First-principles data

Compound & Space group & Functional & Remark & Heat of formation [eV/atom] \\
\hline
CaFe$_{2}$HfO$_{6}$ & R3 & r2SCAN+rVV10 & not the ground state & -2.61 \\
Hf3P4 & R-3m & r2SCAN & - & -0.98 \\
Fe$_{2}$O$_{6}$Sr & P-31m & PBEsol & not the ground state & -1.65 \\
As$_{2}$Mg & P2$_{1}$/m & r2SCAN & - & -0.23 \\
AsNiZn & P4/nmm & GAM & - & -0.11 \\
C$_{3}$Hf$_{2}$NTa$_{2}$ & Pmmm & LDA & - & -1.11 \\
PtS$_{4}$Zr & Cm & r2SCAN & doubtful: it includes the strain energy of another functional's geometry & -0.84 \\
CuRbTe & P6$_{3}$/mmc & r2SCAN & - & -0.70 \\
Hg$_{5}$PbS$_{2}$Te$_{4}$ & P3m1 & MACE-MPA-0 (machine-learned potential) & - & -0.14 \\
Pb$_{5}$S$_{6}$Zn & P-3m1 & r2SCAN & - & -0.64 \\
Hf$_{2}$NTiV & P4/mmm & SevenNet-0 (machine-learned potential) & - & -0.71 \\
BaScSi & P4/nmm & mBEEF & - & -0.51 \\
ordered Hf$_{0.25}$Zr$_{0.75}$B & Cm & r2SCAN+SOC & doubtful: it includes the strain energy of another functional's geometry & -0.74 \\
BaAu & P63/mmc & PET-OMAD-S (machine-learned potential) & - & -0.54 \\
CuGaPt$_{2}$ & P4/mmm & OFR2 & - & -0.48 \\
Al$_{2}$Ga$_{3}$In$_{3}$N$_{8}$ & P3m1 & PBEsol & - & -0.50 \\
Hf4InGa & C2/m & HSE06 & - & -0.28 \\
CHf$_{3}$Ta & Pm-3m & WC & - & -0.22 \\
Br$_{2}$Rb & C2/m & LAK & doubtful: it includes the strain energy of another functional's geometry & -1.50 \\
ordered TiSe$_{1.5}$Te$_{0.5}$ & P-6m2 & LDA & doubtful: it includes the strain energy of another functional's geometry & -0.88 \\
In2Al3AsSb4 & R3m & HSE06 & - & -0.26 \\
ordered Zr$_{0.25}$Ti$_{0.75}$Te$_{2}$ & R-3m & OFR2 & doubtful: it includes the strain energy of another functional's geometry & -0.81 \\
TaMoN & P4/nmm & r2SCAN+SOC & - & -0.88 \\
F$_{6}$NiSn$_{2}$ & P-3 & BEEF-vdW & - & -2.15 \\
HgGa4Sb4Te & R3m & vdW-DF-cx & doubtful: it includes the strain energy of another functional's geometry & -0.09 \\
MgAgP & P4/nmm & r2SCAN & - & -0.33 \\
ordered HfSe$_{0.5}$S$_{0.5}$ & Imma & AM05 & - & -1.24 \\
La$_{2}$LiSi$_{2}$Zn & P-6m2 & PET-OMAD-S (machine-learned potential) & - & -0.55 \\
PSi$_{2}$Zr$_{6}$ & P-62m & PET-MAD-S 1.6 (machine-learned potential) & - & -0.91 \\
CuNiSi$_{2}$Ti & I-4m2 & HSE06 & - & -0.50 \\
H$_{5}$KNa$_{2}$Zn & Immm & optB88-vdW & doubtful: it includes the strain energy of another functional's geometry & -0.19 \\
GaIn$_{2}$N$_{4}$Y & Pmm2 & PBEsol & - & -0.47 \\